First-principles data

compound & space group & method & remark & excess enthalpy over a mechanical mixture of I4/mmm CrFe$_2$Ni$_5$ and I4/mmm CrMn$_2$Ni$_5$ [meV atom⁻¹] \\
\hline
orthorhombic Cr-Mn-Fe-Ni compound CrMnFeNi$_5$ & Immm, No. 71 & TM & doubtful: it includes the strain energy of another functional's geometry & -40.14 \\